BN, 2D form, +0.75% equibiaxial in-plane strain
functional: GFN1-xTB (tight binding)
calculated smallest direct gap: 4.147 eV

Mn2ZrTiO6 [R3], +1.5% uniaxial strain along [1-100]
functional: GGA-PBEsol
largest spin moment on one atom: 3.958 μB
energy relative to the unstrained cell: 1.306 meV/atom
uniaxial stress, positive in tension: 2.529 GPa

spinel CdAl<sub>2</sub>O<sub>4</sub>, +0.8% [001] uniaxial strain
functional: GGA-PBEsol
remark: doubtful
hole mass (harmonic mean over directions): 1.009 m_e

Zr2VRu3Si3 [Amm2]
functional: PET-OMat-S (machine-learned potential)
volume: 15.3 Å³ per atom

CdZn<sub>3</sub>O<sub>4</sub> [No. 123]
functional: rev-vdW-DF2
remark: doubtful
density of states within about 0.2 eV of the Fermi level: 0.009 states/eV per atom

SrCuO<sub>2</sub> [No. 123], in the unit cell of CaCuO<sub>2</sub>
functional: GGA-PBE
bulk modulus: 172 GPa

marcasite FeS<sub>2</sub> [No. 58]
functional: PET-OMat-S (machine-learned potential)
lowest optical phonon at the zone centre (negative if imaginary): 197.9 cm⁻¹

Li3ScGa2S6, sheet
functional: GGA-PBEsol
ionization potential: 6.93 eV

Co<sub>2</sub>PdNi [No. 65]
functional: r²SCAN
net moment: 1.23 μB per atom

FeRu [No. 221]
functional: PET-OMat-S (machine-learned potential)
bulk modulus: 183 GPa

face-centered cubic Pt
functional: optB88-vdW
remark: doubtful
density of states within about 0.2 eV of the Fermi level: 1.901 states/eV per atom

NbW<sub>2</sub>Mo<sub>3</sub> [No. 12], biaxially strained by +0.8% in the (010) plane
functional: PET-MAD-S 1.6 (machine-learned potential)
energy relative to the unstrained cell: 2.188 meV/atom
mean in-plane stress, positive in tension: 2.649 GPa